Formula & Space group & System & Functional & Remark & Result \\
\hline
α-cristobalite SiO2(101) surface with 4.9 single silanol groups/nm² & - & reaction Ge-O-H* + LaCp3 → Ge-O-La(C5H5)2* + CpH (next cycle's ligand exchange; following O-H* + GeCl4 → O-GeCl3* + HCl and then O-GeCl3* + H2O → O-GeCl2(OH)* + HCl and then O-GeCl2(OH)* + H2O → O-GeCl(OH)2* + HCl and then O-GeCl(OH)2* + H2O → O-Ge(OH)3* + HCl; the grafted Ge is bonded to one O of the surface), lateral cell size 1.63 nm² & RPBE//r²SCAN+rVV10 & r2SCAN+rVV10 missed its lab check on barriers & forward barrier from the adsorbed state 0.56 eV; energy of the transition state with respect to the infinitely separated reactants 0.65 eV; backward activation energy from the adsorbed product complex 0.52 eV; effective activation barrier E_eff (maximum height of any state above any preceding state, desorption included) 0.65 eV \\
initially bare Ge(100), with buckled dimers (p(2×2)), then modified (added O: 1.6 per nm²) & - & recoil ejection of O from the surface, kick along the outward normal to the O atom, which has 2 O-Ge bonds to the surface and lies 0.10 Å below the highest atom, 1.28 nm² cell at 0 K & r²SCAN molecular dynamics & not checked against measurements & estimated final outward KE of ejected O following a recoil of 7.325 eV 0.57 eV; estimated final outward KE of ejected O following a recoil of 8.903 eV 2.37 eV \\
Pt(111) (clean surface) & - & ordered monolayer of the phosphonic acid C11H26NO3P (R-PO(OH)2 → RPO3H* + ½ H2, R = 11-aminoundecyl), molecules packed at 3.75 per nm², 1 to a cell & r²SCAN+rVV10 on rev-vdW-DF2 geometries & this kind of calculation missed its lab check; such changes were mostly too negative & work function change upon coating -2.37 eV \\
NiSi & Pnma & added W atom, having taken the site of one Ni, which it pushed off & DFT (r2SCAN) & - & Bader charge on W 0.15 e; μ(W) 0 μB; relaxation volume 20.7 Å³; closest W-Si contact 2.39 angstrom; closest W-Ni contact 2.73 angstrom \\
amorphous ternary oxide containing indium and gallium in a mole ratio of 2 to 1 & - & O atom (of a hydroxyl; neighbours In at 2.17 Å (which has 6 O), In at 2.20 Å (6 O), In at 2.44 Å (6 O); H at 1.020 Å; 1.02 Å from the defect) at interstitial H (charge +1; as a hydroxyl; nearest metals In at 2.5 Å, In at 2.6 Å, In at 2.8 Å, Ga at 2.8 Å and In at 3.1 Å) & LAK ΔSCF on r²SCAN geometries & a learned potential made the glass; without the cell's charged background, about 0.2 eV higher per unit of positive charge & core-electron binding energy shift ΔCEBE of O 1s from the O mean in the defect-free film 1.33 eV \\
4H-silicon carbide & P63mc & (V_Si + Sc_Si) complex, hexagonal and quasi-cubic Si sites, net spin 2 μB at charge -1 and 3 μB at charge -2, metastable configuration at charge -1 & DFT (r2SCAN) & the same atoms are lower as another defect; may be a broken-symmetry spin state; the spin is unsure; the pair isn't bound at some charges; such values missed their lab check & E_rel (q = -1, from the q = -2 geometry) 0.22 eV; mean number of phonons emitted (Huang–Rhys factor) on relaxing in charge state -1 from the charge -2 geometry 3.3; accepting-mode phonon energy ħΩ for charge state -1, along the -1/-2 configuration coordinate 52 meV; E_rel (q = -2, from the q = -1 geometry) 0.23 eV; mean number of phonons emitted (Huang–Rhys factor) on relaxing in charge state -2 from the charge -1 geometry 3.4; accepting-mode phonon energy ħΩ for charge state -2, along the -1/-2 configuration coordinate 53 meV \\
vapor-phase conversion of NbCl5 and Ga(CH3)3 into Nb(CH3)Cl4 and Ga(CH3)2Cl by exchange of ligands & - & - & ωB97X-D3(BJ) & - & new Nb–C bond length in the first product 2.14 angstrom; Nb–C Mayer bond order in the first product (new bond) 1.13; q_Nb (Hirshfeld, product 1) 0.75 e; distance between the newly bonded Ga and Cl atoms in the second product 2.17 angstrom; Ga-Cl Mayer BO (bond formed, product 2) 1.04; net charge on Ga in the second product from Hirshfeld population analysis 0.53 e \\
isolated slab of 6 cation layers cleaved from bulk rutile TiO2 (P42/mnm) along the (110) plane & - & 2×1 cell, bare, doped with 1 N for O and 1 F for O per 38 Å² cell, dopants in the outermost cation layer & r²SCAN+rVV10 & not checked against measurements; the k-mesh can miss a band edge & ionization energy of the surface near the dopants 7.03 eV; E_vac − E_VBM at the far surface 7.33 eV; electron affinity of the surface near the dopants 5.00 eV; far-side electron affinity 5.30 eV; computed band gap (counting any surface states) 2.03 eV \\